[optB88-vdW] hexagonal InGaO3, P incorporated on the Ga sublattice (P(Ga)), 1 of 6 replaced: theoretical widest gap near the Fermi level = 1.083 eV, theoretical gap between filled and empty levels = 0.000 eV; vs measured: undoped InGaO3 (β-Ga2O3 type, C2/m): band gap 3.3 eV (approximate)
[PBEsol] rhombohedral intermetallic Ir3Co2 (10-11) surface (No. 166), 4.6 Å thick: surface energy = 3.10 J/m2
[LDA] orthorhombic Ga2 Ge1 O5 (No. 58), S incorporated on the O sublattice (S(O)) (site 2 of 4), 1 of 20 replaced (remark: doubtful: it includes the strain energy of another functional's geometry): substitution energy = 3.48 eV
[vdW-DF3-opt1] orthorhombic vanadium cobalt nickel silicide (VCoNi2Si5) (No. 44), (010) surface plane, 7.6 Å thick: work function = 4.93 eV
[PBEsol] monoclinic SrPO3F (strontium monofluorophosphate) (No. 14): hole mass (harmonic mean over directions) = 6.369 m_e, shear modulus (Hill average) = 30.45 GPa, Young's modulus (Hill average) = 77.07 GPa, Poisson's ratio (Hill average) = 0.266, longitudinal speed of sound in a polycrystal = 5.021 km/s
[r²SCAN] orthorhombic Ga1 In2 Se1 Te2 (100) surface (No. 44), 6.3 Å thick: theoretical band gap = 0.00 eV
[r2SCAN+rVV10] ZrInSb2 (Amm2), Ti substituting for Zr, 1 in 6: substitution energy = 1.11 eV
[PBEsol] hexagonal intermetallic ScAuAl (No. 190), Zn incorporated on the Au sublattice (Zn(Au)) (next to 6 Al and 3 Sc), 1 of 12 replaced: substitution energy = 1.10 eV
[r²SCAN] monoclinic Cl1 Cs1 H1 O1 Rb1 (No. 8): formation energy = -1.72 eV/atom
[r²SCAN] trigonal intermetallic TaMn3 (No. 156), neutral antisite Ta on the Mn sublattice (Ta(Mn)) (site 3 of 5), supercell of 36 atoms, under tantalum-rich conditions (remark: not the ground state; doubtful: the cells may be in different spin or electronic states, so their differences needn't come from the stated change): formation energy = 0.08 eV
[r²SCAN] hexagonal intermetallic SrCaPd4In2 (No. 187), neutral antisite In on the Ca sublattice (In(Ca)), supercell of 32 atoms: density of states within about 0.4 eV of the Fermi level = 0.434 states/eV per atom
[PBEsol] monoclinic Lu2SiO5 (lutetium oxyorthosilicate) (No. 14), Nb incorporated on the Lu sublattice (Nb(Lu)) (site 2 of 2), 1 of 8 replaced: substitution energy = 4.82 eV
[r2SCAN+D3(BJ)] monoclinic Br4 Rb1 S1 Ta1 (No. 5), neutral antisite Br on the S sublattice (Br(S)), 28 atoms per supercell, pure elements as reference: formation energy = 0.13 eV
[HSE06] orthorhombic Ge1 Pt1 S1 (100) surface (No. 29), 11.7 Å thick: electron affinity = 4.72 eV
[PET-MAD-S 1.6 (machine-learned potential)] tetragonal sodium silver chloride (NaAg2Cl3) (No. 139), Se incorporated on the Cl sublattice (Se(Cl)) (next to 5 Ag and 1 Na), 1 of 15 replaced: substitution energy = 1.18 eV
[HSE06] WPt2 (Cmcm), (001) surface, 9.0 Å film: density of states within about 0.2 eV of the Fermi level = 0.400 states/eV per atom